Calculated properties

Compound	Symmetry	Case	Method	Remark	Result
O* + NH* → N* + OH* on Rh(211)	-	-	RPBE//rev-vdW-DF2	not checked against measurements	reaction energy (each species adsorbed separately) -0.24 eV
Si(100)-(2×1):H with one H on each dimer atom	-	etch step (*Si)2(*SiH)SiH + CF2(g) → (*Si)2SiH-CF2-*SiH (CF2 inserting into the Si-Si dimer bond), 1.18 nm² cell	transition-state theory on r2SCAN+rVV10	this method missed its lab check on barriers	log10 of the rate of crossing the barrier in s⁻¹ (from the gas at 1 Torr, per free site, 25 °C) -3.6; log10 of the rate of crossing the barrier in s⁻¹ (from the gas at 1 Torr, per free site, 250 °C) -1.5; log10 of the rate of crossing the barrier in s⁻¹ (from the gas at 1 Torr, per free site, 600 °C) -0.2; log10 of the rate constant of crossing the barrier in s⁻¹ (from the adsorbed state, 25 °C) 4.0; log10 of the rate constant of crossing the barrier in s⁻¹ (from the adsorbed state, 250 °C) 7.0
protonolysis reaction B(CH3)3(g) + HCOOH(g) → B(CH3)2(OCHO)(g) + CH4(g)	-	-	ωB97X-D3(BJ)	-	B-O distance (new bond in the first product) 1.40 Å; B-O Mayer bond order (new bond in the first product) 1.18; Hirshfeld charge on the B in the first product 0.25 e; H-C distance (new bond in the second product) 1.10 Å; H-C Mayer bond order (new bond in the second product) 1.00
uncharged aqueous species [MoO2(C2H4NO2)(OH)(H2O)]	-	distorted octahedral, singlet, ligand bound by 1 amine N and 1 carboxyl O; ligand, in any protonation state: glycinate	ωB97M-V/SMD//B3LYP-D4 with no outer waters	-	HOMO energy -10.466 eV; LUMO energy (may be a diffuse state) -0.062 eV; continuum solvation energy -168.7 kJ/mol; dipole moment 14.70 D
rearranged form of amorphous SiO2 with F	-	one impact of a neutral 15 eV Ar atom, incident along the normal, aimed at a point 0.1 Å from the middle of the widest gap between the top atoms, on a line that passes 1.84 Å from F 0.5 Å below the top and 1.56 Å from O 1.2 Å below the top, slab at 0 K, depths below the host's highest atom, negative above it	r2SCAN molecular dynamics	the total energy wasn't well conserved; one trajectory, not a mean; a learned potential made the glass	gain in potential energy (at 53 fs) 3.89 eV; gain in potential energy (at 63 fs) 5.52 eV; gain in potential energy (at 72.7 fs) 7.74 eV; gain in potential energy (at 133.5 fs) 9.35 eV; gain in potential energy (at 234.5 fs) 6.86 eV; gain in potential energy (at 354.5 fs) 4.40 eV
amorphous In-Ga-Zn oxide (In:Ga:Zn = 3:1:2)	-	O atom (of a hydroxyl; neighbours In at 2.16 Å (which has 6 O), In at 2.17 Å (6 O), Zn at 2.25 Å (5 O); H at 0.981 Å; 0.98 Å from the defect) at interstitial H (charge -1; as a hydroxyl; nearest metals Zn at 2.2 Å, In at 2.5 Å, In at 2.7 Å, Ga at 3.3 Å and Ga at 3.3 Å)	r²SCAN	such values missed their lab check; a learned potential made the glass; the structure isn't a minimum in HSE06; it may ionize in a larger cell; metals trap two of the electrons, and in HSE06 such forms are almost never as stable as charge +1; includes a lasting rearrangement of the glass	quadrupole coupling C_Q of ¹⁷O -5.42 MHz; field-gradient asymmetry η 0.67
gas-phase abstraction from RuOF4 by SiCl3 to form RuOF3 and SiCl3F	-	-	collision theory for hard spheres 5 Å across	not checked against measurements; no saddle was found, and the real rate may be far lower	log10 of an upper bound on the rate constant in cm³ molecule⁻¹ s⁻¹ (100 °C, high-pressure limit) -9.6; log10 of an upper bound on the rate constant in cm³ molecule⁻¹ s⁻¹ (200 °C, high-pressure limit) -9.6; log10 of an upper bound on the rate constant in cm³ molecule⁻¹ s⁻¹ (300 °C, high-pressure limit) -9.5; log10 of an upper bound on the rate constant in cm³ molecule⁻¹ s⁻¹ (400 °C, high-pressure limit) -9.5
hexagonal Co	P63/mmc, no. 194	[1-100]-oriented open step edge on the (0001) face, unreconstructed, one layer high, from the vicinal (11-26) surface with terraces 3.7 Å wide, mean of two alternating steps	LDA on rescaled PBEsol geometries	the same calculation in r2SCAN+rVV10 missed its lab check	step formation energy per period 971 meV; step formation energy per length 230.8 meV/Å
4H-SiC(0001), with one H on each top Si atom, after adsorbing 4.1 HF per nm²	-	0.98 nm² cell	r2SCAN+rVV10	a rebuilt layer, which a real surface needn't reach; from a provisional projection; on the hexagonally stacked one of this polytype's two terraces	mean ICOHP of the intact back bonds to C before the modification (surface Si bonded to 1 H of the added atoms) -7.09 eV; mean ICOHP of the intact back bonds to C after the modification (surface Si bonded to 1 H of the added atoms) -7.03 eV
formation of MoO* and OH* from MoO(OH)* on the Mo/N-terminated (001) facet of β-phase Mo2N	-	-	optB88-vdW//rev-vdW-DF2	this method puts whole depositions too far uphill	reaction energy (each species adsorbed separately) 1.33 eV
an isolated pair of neutral Fe and Y atoms	-	lowest electronic state found, head-on collision, by centre-of-mass energy	scalar-relativistic MP2	not checked against measurements; less sure, as one determinant describes the pair poorly; far from CCSD(T), as second order isn't enough	distance of closest approach (at 3 eV) 1.444 Å; distance of closest approach (at 10 eV) 1.342 Å
bare TiN(100)	-	surface Ti atom (bonded to 5 N, and to C of the adsorbate; level with the adsorbate-free surface's top heavy atom) beside intact adsorbed acetone, coverage 0.86 per nm²	RPBE ΔSCF on r2SCAN+rVV10 geometries	its lab check passed, but had no case like this; its calibration, in a metal, may not carry over	core-level Ti 2p3/2 binding energy (from the Fermi level, calibrated to one measured line) 454.91 eV
Ta at the coincidence interface of Cu(111) with Ta-terminated WC-type TaN(0001)	-	one solute atom per 0.66 nm², matched at 4:3 surface cells, rotated by 30°, TaN strained by -0.6% and -0.6%	RPBE	the same calculation in r2SCAN missed its lab check; an idealized interface, with no sites tried inside the TaN; the conductor would break within itself first	Rice-Wang change in the work of separation per solute atom (negative if embrittling) (solute on the Cu fracture surface) 0.66 eV
gas-phase dissociative ionization e⁻ + Si(O)MeF → SiMeF + O⁺ + 2 e⁻	-	-	ωB97M-V//ωB97X-D3(BJ)	not checked against measurements	thermochemical threshold energy at 0 K 19.91 eV
N_O defect in a-In-Ga-Zn-O with a cation ratio of In:Ga:Zn = 3:1:1	-	at an O site originally bonded to Ga at 2.00 Å, In at 2.19 Å, In at 2.32 Å, In at 2.34 Å	HSE06 (relaxed in HSE06)	a learned potential made the glass; not checked against measurements, and a related check on crystals missed; the RPA puts such levels lower in energy; one site in one model	transition level below conduction band (+1/-1) 0.81 eV
low-density amorphous structure of InGaZnO4 at 4.75 grams per cubic centimetre	-	O atom (bonded to 1 In, 1 Ga and 2 Zn; to 1 In, 1 Ga and 1 Zn without the defect; 3.55 Å from the defect) at interstitial H (charge -1; as H on metal; nearest metals In at 1.8 Å, Ga at 2.8 Å, In at 3.1 Å, In at 3.1 Å and Zn at 3.2 Å)	r²SCAN	such values missed their lab check; a learned potential made the glass; usually not the lowest form at this charge; the sign means little, as η is near 1	quadrupole coupling C_Q of ¹⁷O 3.12 MHz; field-gradient asymmetry η 0.95